Calculated properties

HSE gives C at the O position in monoclinic Sc5O2 in C2/c, no. 15 (doped with 12.5% carbon) an electronic DOS in a window of about ±0.4 eV centered on the Fermi energy of 0.669 states/eV per atom.
HSE gives S at the O position in rhombohedral CrSnO2 in R-3m, no. 166 (sublattice concentration 1/14) an electronic DOS in a window of about ±0.4 eV centered on the Fermi energy of 0.106 states/eV per atom, a spin polarization near the Fermi level of -1.78 %, a total magnetization of the cell of 20.78 Bohr magnetons and a max. atomic spin moment m_s of 2.652 Bohr magnetons.
HSE gives Hf substituting for Zr in Zr2S in P63/mmc (1 in 16) an electronic DOS in a window of about ±0.4 eV centered on the Fermi energy of 0.341 states/eV per atom.
SevenNet-0 (machine-learned potential) predicts that the (11-20) surface plane of hexagonal Au3Zn in P-6m2, no. 187 (d_slab = 5.8 Å) has a surface energy σ of 0.72 J/m².
HSE predicts that a neutral W vacancy defect (site 2 of 4) in rhombohedral TaW4S9Te in R3m, no. 160 (45-atom supercell, referenced to the pure elements) (remark: doubtful: it includes the strain energy of another functional's geometry) has a defect formation enthalpy ΔH_f of 6.13 eV.
HSE12 gives a neutral Sr vacancy defect in monoclinic strontium iron niobate in P21/c, no. 14 (cell size N_atoms = 40) (remark: not the ground state) a calculated electronic gap between occupied and empty levels of 0.000 eV.
HSE predicts that the (001) surface of La2Au in Pnma (9.4 Å film) has a calculated E_g of 0.00 eV.
In experiments on BaMnO3 (hexagonal, P63/mmc), the ordered moment is 3 μB (for Mn, 1.8 K). r²SCAN predicts that BaMnO3 in R3m has a max. atomic spin moment m_s of 2.566 Bohr magnetons.
MACE-MPA-0 (machine-learned potential) gives monoclinic Fe2PtCo5Ni in Cm, no. 8 a G_Hill of 86.13 GPa, a Hill Young's modulus E_H of 224.9 GPa, a maximum phonon frequency at Γ (simulation cell) of 229.8 cm^-1, an energy of mixing ΔE_mix (reference states: Fe2PtNi6 and Fe2PtCo6, both in space group C2/m) of 2.433 meV/atom, a Poisson's ratio (Hill) of 0.305 and a speed of sound (longitudinal, polycrystalline) of 5.468 km/s.
HSE gives the (1 0 0) surface plane of tetragonal SrZnBiSb in I4/mmm, no. 139 (d_slab = 4.5 Å) a calculated E_g of 0.93 eV.
r²SCAN gives monoclinic YAgS2 in C2, no. 5 a mean atomic volume of 22.2 Å³ per atom.
optB88-vdW predicts that the (11-20) surface plane of rhombohedral BaLa2Pt in R-3m, no. 166 (d_slab = 10.6 Å) has an electronic DOS in a window of about ±0.2 eV centered on the Fermi energy of 1.402 states/eV per atom.
r²SCAN+rVV10 gives Pt substituting for Ta in TaS2 in R-3m (25% Pt) an electronic DOS in a window of about ±0.4 eV centered on the Fermi energy of 0.380 states/eV per atom.
LDA gives a neutral F vacancy (site 2 of 6) in K2AsHF6 in P1 (30-atom cell) a total magnetization of the cell of 1 Bohr magnetons and a max. atomic spin moment m_s of 0.746 Bohr magnetons.
DD-r²SCANH predicts that a neutral Fr vacancy defect in tetragonal Fr2TaSCl5 in I4mm, no. 107 (cell size N_atoms = 36) has a calculated largest energy gap near the Fermi level of 2.541 eV, a total magnetization of the cell of 1 Bohr magnetons and a max. atomic spin moment m_s of 0.252 Bohr magnetons.
rev-vdW-DF2 gives the (11-20) surface plane of hexagonal Au2Sb in P63/mmc, no. 194 (d_slab = 6.2 Å) a work function Φ of 4.88 eV.
HSE predicts that trigonal Co3Pd5Ni2 in P3m1, no. 156 (remark: doubtful: it includes the strain energy of another functional's geometry) has an E_form of -0.10 eV per atom.
GGA-PBEsol gives the (001) surface of MgGaAs in C2 (7.5 Å film) a work function Φ of 3.30 eV.
GGA-PBEsol predicts that a (110)-cut slab of Y2ZnIn (t ≈ 10 Å, outermost In atoms replaced with Pb) has an electronic DOS in a window of about ±0.2 eV centered on the Fermi energy of 0.655 states/eV per atom.
DD-r²SCANH predicts that orthorhombic copper metasilicate in Pmma, no. 51 (remark: not the ground state) has a calculated electronic gap between occupied and empty levels of 5.522 eV and a max. atomic spin moment m_s of 0.783 Bohr magnetons.
GGA-PBEsol predicts that the (1 0 0) surface plane of monoclinic Nb2Se in C2/m, no. 12 (d_slab = 6.9 Å) has a surface energy σ of 1.11 J/m².
r²SCAN gives the (10-10) surface plane of hexagonal Zr2VCo3 in P63/mmc, no. 194 (d_slab = 8.7 Å) a work function Φ of 3.59 eV.
GGA-PBEsol predicts that the (1 1 0) surface plane of B1 strontium sulfide (d_slab = 10.6 Å) has a surface energy σ of 0.91 J/m².
BLYP predicts that the (0 0 1) surface plane of tetragonal Ag4Al3 in I4/mmm, no. 139 (d_slab = 13.9 Å) has an electronic DOS in a window of about ±0.2 eV centered on the Fermi energy of 0.477 states/eV per atom.
HISS predicts that orthorhombic MgCd2Hg2Te5 in Imm2, no. 44 has a calculated E_g of 1.38 eV.
MACE-MPA-0 (machine-learned potential) gives tetragonal AgCuAl in I4mm, no. 107 a bulk modulus B_0 of 98 GPa.
r²SCAN predicts that Hf2TaAu in P4/mmm has an a-axis length of 3.343 Å and a c-axis lattice parameter of 7.005 Å.
PBEsol+D3(BJ) gives Sn substituting for Ga in 2H-CuGaO2 in P63/mmc (1 in 8) (remark: doubtful: it includes the strain energy of another functional's geometry) a substitution energy E_sub of 2.19 eV.
r²SCAN gives the (1 1 0) surface plane of tetragonal Ca4Mg5Sc in P4/mmm, no. 123 (d_slab = 5.4 Å) a work function Φ of 3.08 eV.
GGA-PBEsol predicts that rhombohedral Co2Cu5Al in R-3m, no. 166 has an a-axis length of 2.538 Å and a c-axis lattice parameter of 49.48 Å.
GGA-PBEsol gives Zn at the In position in monoclinic InAu2Sb in Pm, no. 6 (sublattice concentration 1/8) a substitution energy E_sub of 0.42 eV.
r²SCAN gives Se at the S position (site 2 of 3) in orthorhombic Ag2GeSbS4 in Pmn21, no. 31 (sublattice concentration 1/16) (remark: doubtful: the cells may differ in a second way, such as a distortion that only some of them made, so their differences needn't come from the stated change) a substitution energy E_sub of -0.16 eV.